Calculated properties

amorphous In-Ga-Zn oxide (In:Ga:Zn = 1:1:2), Ga atom (bonded to 4 O; 3.69 Å from the defect) at an O vacancy holding two H (charge +2; as one H on metal and a hydroxyl; the missing O was bonded to 1 In, 1 Ga and 2 Zn; nearest metals Zn at 2.0 Å, Zn at 2.0 Å, In at 2.2 Å, Ga at 2.4 Å and Zn at 3.4 Å) / r²SCAN (remark: such values missed their lab check; a learned potential made the glass) / gallium-71 quadrupolar coupling C_Q 11.8 MHz / quadrupolar asymmetry parameter ηQ 0.76
Hf2Si2O5N2 in the amorphous state, one N2 molecule, energetically preferred site in one glass model, centered 3.06 Å from the nearest atom of the unperturbed network, closest approach N–Hf at 2.63 Å / PBE0-D3(BJ) on r2SCAN+rVV10 geometries (remark: not checked against measurements; a learned potential made the glass) / binding energy of the dissolved species in the host (free gas as zero, negative if bound) -0.53 eV
amorphous InGaZnO4 surface with 6.9 OH groups per square nanometer, reaction O-H* + GaCl3 → O-GaCl2* + HCl (first ligand exchange), slab area 1.16 nm² per cell / r2SCAN+rVV10 (remark: includes a rearrangement of the surface; one patch of a glass that a learned potential made) / zero-point vibrational energy (ZPVE) correction to the adsorption energy prior to reaction 0.03 eV
elementary step RuCl(CO)2* → RuCl(CO)* + CO* on RuAl(110) with mixed Al/Ru termination / rev-vdW-DF2 (remark: this method puts whole depositions too far uphill) / ΔEr (each adsorbed species calculated separately) -0.11 eV
zero-bias junction of w-Al0.67Sc0.33N(0001) with Ti-terminated TiN(111) on both sides, 8 cation planes thick, ordered alloy with zigzag chains of the minority cation, rock-salt TiN strained to the film, abrupt single-domain model, Mo replacing the metal in the electrode's first plane at the top interface, P pointing toward the top interface / LDA on r2SCAN+rVV10 geometries (remark: not checked against measurements; the electrode is strained by up to 5.6%) / n-type barrier-height shift at the top interface compared with the unmodified one -0.10 eV
Ge(111) with one Br bonded to every outermost Ge atom, etch step (*Ge)2GeBr2 + HF(g) → (*Ge)GeBr2F + *GeH (HF breaking the Ge-Ge back bond; once the site has reacted with 1 Br2), 1.25 nm^2 surface supercell / r2SCAN+rVV10 (remark: an adsorbed atom starts beneath the surface; includes the strain of a crowded layer; other bonds change too; the saddle covers only a later part of the step) / ΔE_ZPE for the forward barrier, taken from the beginning of the path -0.12 eV / ZPE correction to the transition-state energy (vs. separated reactants) -0.09 eV
magnesium cadmium telluride (Mg3CdTe4) in P-43m, cubic, substitutional bismuth on the tellurium site, alloy with ordered site occupancies / HSE (remark: spin-orbit coupling matters here, and is left out; a charge may not be stable; the host's gap may be too narrow; not checked against measurements) / charge-state transition level (2+/3+) referenced to the VBM 0.14 eV / charge-state transition level (2+/3+) under the CBM 2.61 eV / charge-state transition level (+/2+) referenced to the VBM 0.39 eV / charge-state transition level (+/2+) under the CBM 2.37 eV / charge-state transition level (0/+) referenced to the VBM 0.54 eV / charge-state transition level (0/+) under the CBM 2.21 eV
Al3Nb (niobium trialuminide) in I4/mmm, tetragonal, aluminum vacancy adjacent to interstitial oxygen, V_Al on the 2b site, D0₂₂ type / GGA-PBEsol (remark: not checked against measurements) / formation energy relative to the most stable O site in the extreme Al-rich limit, where a native defect has zero formation energy 3.86 eV / formation energy relative to the most stable O site in the extreme Nb-rich limit, where a native defect has zero formation energy 1.00 eV / formation energy above that of the most favorable O site, for chemical potentials at the middle of their allowed range 1.82 eV
AlP (F-43m) with Cd on 1.56% of the Al sites (3.8×10²⁰ cm⁻³), periodic array of neutral dopants, at the undoped r2SCAN lattice, no spin-orbit coupling / TASK on r2SCAN geometries (remark: not checked against measurements; its carriers are neither clearly free nor bound; the valence band edge is ill-defined) / computed in-gap impurity band centroid above the valence band edge 0.08 eV / computed lowest energy of the dopant-induced band in the gap, referenced to the top of the valence band 0.05 eV / computed in-gap impurity band top (VBM = 0) 0.15 eV / in-gap impurity band filling 68 % / Cd contribution to the impurity band in the band gap 8 % / contribution from the neighbours of Cd to the impurity band in the band gap 32 %
zircon-type hafnium(IV) silicate, hafnium vacancy adjacent to substitutional fluorine on the oxygen site, charge -1, C1 symmetry, local vibrational mode: the highest of 3 found about its light atoms, mainly a stretch of Si-F, in a phonon gap / PBEsol at r2SCAN's lattice (remark: its lab check passed, but had no case like this) / harm. freq. 810 cm-1
rock salt Al0.67Sc0.33N with As on 4.17% of the anion sites, zero stress, one Al32Sc16N46As2 special quasirandom structure (SQS) / GGA-PBEsol (remark: the same calculation in r2SCAN+rVV10 missed its lab check) / energy relative to the wurtzite phase 121.1 meV per formula unit
amorphous HfO2 (6.7 F nm⁻²), ligand transfer F* + Sn(acac)2 → acac* + SnF(acac), which hands acac to a top Hf atom (originally bonded to 5 F and 1 O), 1.19 nm^2 surface supercell / r2SCAN+rVV10 (remark: this method missed its lab check on barriers; a higher saddle may lie on the way; a lower path may exist; one patch of a glass that a learned potential made; the saddle may be that of another motion; the surface is metastable, as it has a lower form) / E(TS) − E(adsorbed state) 0.59 eV / apparent activation barrier relative to the separated reactants -1.06 eV / reverse reaction barrier with an intermediate as the initial state 0.66 eV
wurtzite aluminium nitride in P6_3mc, hexagonal, substitutional scandium on the aluminum site adjacent to substitutional boron on the aluminum site, charge +1, spin 1/2, about Cs symmetry, nucleus: Al with 4 N at 1.87 to 1.93 Å, 1.93 Å from the atom with the most spin / PBEsol on HSE06 geometries / ²⁷Al nuclear quadrupole coupling constant (NQCC) 5.53 MHz / site spin magnetisation (Voronoi-cell integration) 0.002 electrons
near-interface In_Si in an a-SiO2/a-InGaZnO4 stack, within a-SiO2, 5.8 Å beyond interface 2, first shell of 4 O / r²SCAN (remark: one site in one model; involves a charge at which the stack's own anions bond to each other; not converged with the cell's size; the same calculation in HSE06 missed its lab check) / effective correlation energy U for defect charge q = +1 0.59 eV / effective correlation energy U for defect charge q = 0 -0.79 eV
CH3CH(CH3)NCH adsorbed on Al-terminated NiAl(100) / rev-vdW-DF2 / Bader charge on the adsorbate (net) -2.20 e / change in work function due to adsorption of one adsorbate per 1.0 nm² -0.45 eV / maximum harmonic vibrational wavenumber of the adsorbate 3017 cm-1
a-InGaO (In:Ga = 1:5), Ga atom (with a share of the trapped electrons; neighbours O at 1.91, 1.91 and 1.94 Å; nearest metal Ga at 2.49 Å; 2.48 Å from the defect) at an O vacancy holding one H (charge -1; as H on metal; the missing O was bonded to 3 Ga; nearest metals Ga at 1.6 Å, Ga at 1.8 Å, Ga at 2.5 Å, Ga at 3.4 Å and Ga at 3.6 Å) / HSE06 on r2SCAN geometries (remark: such values missed their lab check; a learned potential made the glass; metals trap two of the electrons, and in HSE06 such forms are almost never as stable as charge +1) / gallium-71 quadrupolar coupling C_Q -23.3 MHz / quadrupolar asymmetry parameter ηQ 0.71